Simulation summary

| formula | system | method | remark | Rice-Wang change in the work of separation per solute atom (negative if embrittling) (solute at its most stable site on either fracture surface) [eV] |
|---|---|---|---|---|
| Si-doped Σ5 (210)[001] symmetric tilt grain boundary of bcc Mo | one solute per 0.89 nm² of boundary area | GGA-PBEsol | only its sign in r2SCAN was checked against measurements | -0.32 |